Simulation summary

Within HSE06, a carbon–gallium defect pair (C_O–Ga_Zr) in m-ZrO2 (charge +2, spin 1/2, on the O site with 3 Zr at a mean 2.09 Å, about C1 symmetry, nucleus: Zr with 7 O at 2.05 to 2.28 Å, 3.11 Å from the atom with the most spin) is found to have a CQ(⁹¹Zr) of -21.1 MHz, a quadrupolar asymmetry parameter ηQ of 0.51, an atomic spin population (Voronoi partitioning) of 0.006 electrons, a s-projected spin magnetization within the atom's PAW sphere of 0.002 electrons, a site-projected net spin of p character (PAW sphere) of 0.001 electrons and a d-orbital spin population in the atom's PAW sphere of 0.005 electrons.